TiN(111), with a full layer of F in the places of the next N, band of the symmetric Ti-F stretch of F bonded to three Ti (mixed with the motion of the slab's own bonds; the lower in wavenumber of 2 such; 11 modes per cell), 0.9 nm² cell
functional: r²SCAN+rVV10
remark: an idealized termination
average bond length for the stretching mode: 2.129 Å
bond-projected interatomic force constant in Cartesian coordinates: 4.0 eV/Å²

second transition state in the aqueous cleavage of the Si-N bond of Si(CH₃)₃-NHSiH₃ (a cluster model of SiCN) by OH⁻ with N(CH₃)₄⁺, 3 further explicit waters, etchant at 1 mol/L, its parts already together, associative path; at this point: Si-N breaks and H transfer
functional: B3LYP-D4/C-PCM
internuclear distance of the scissile Si–N bond to the leaving group: 2.144 Å
imaginary frequency (absolute value): 1104 cm-1

Sn-doped InSb (F-43m, 9.0×10²⁰ cm⁻³, 6.25% of In sites substituted), periodic array of neutral dopants, at the undoped r2SCAN+rVV10 lattice, no spin-orbit coupling
functional: TASK on r²SCAN geometries
remark: not checked against measurements
rigid-band Fermi level above the CBM of the pristine host at the same electron density: 1.122 eV
g(E_F) of the undoped host in the rigid-band model at equal electron concentration: 4.5e+21 per eV per cm³

4H-carborundum, V_C-F_C, on the quasi-cubic site of C and the quasi-cubic site of C, net spin 0 μB at charge +3 and 1 μB at charge +2, in a metastable form at charge +3
functional: HISS
remark: from an extrapolated curve; such barriers missed their lab check, and real ones can be far lower
E_b,n (classical, CC diagram, q = +3 before capture): 1.36 eV

Cl dopant at the O site of amorphous In-Ga-O with cation ratio In:Ga = 1:5, mean over sites, Fermi level at the conduction band minimum, against ½Cl2 and ½O2
functional: HSE06 (relaxed in HSE06)
remark: a learned potential made the glass; not checked against measurements
formation energy in charge state +1: 2.52 eV

clean Co(0001) surface, N atom (in CH3N; bonded to C, and to 3 Co of the surface) of the adsorbed product of the step NMe2* → NMe* + CH3* (earlier: NMe2 is adsorbed alone), coverage 1.19 per nm²
functional: PBEsol ΔSCF on r²SCAN+rVV10 geometries
remark: not checked against measurements; the product may have lower forms
core-level N 1s binding-energy shift (relative to N bonded to H and 2 C in gaseous HNMe2, after adding the adsorbate-free surface's work function): -2.55 eV

m-zirconium(IV) oxide, V_O-Y_Zr, charge 0, spin 1/2, on the O site with 3 Zr at a mean 2.09 Å, about C1 symmetry, nucleus: Zr with 6 O at 2.05 to 2.27 Å, 3.49 Å from the atom with the most spin
functional: DD-PBE0 on HSE06 geometries
Voronoi spin population of the atom: 0.224 electrons

α-cristobalite SiO₂(101) slab terminated by 2.4 Me3SiO and 2.4 OH groups per nm² of surface, C atom (in a molecule with no bond to the surface; bonded to H and 2 C; one of 5 alike) of intact adsorbed SiPh(OMe)3, coverage 0.61 per nm²
functional: r²SCAN ΔSCF on r²SCAN+rVV10 geometries
remark: not checked against measurements; one of several forms of this termination
core-level C 1s binding-energy shift (relative to C bonded to H and 2 C in gaseous SiPh(OMe)3, a mean over 5 such atoms): -0.16 eV
initial-state part of the C 1s shift (relative to C bonded to H and 2 C in gaseous SiPh(OMe)3, a mean over 5 such atoms): 0.34 eV
final-state (screening) part of the C 1s shift (relative to C bonded to H and 2 C in gaseous SiPh(OMe)3, a mean over 5 such atoms): -0.50 eV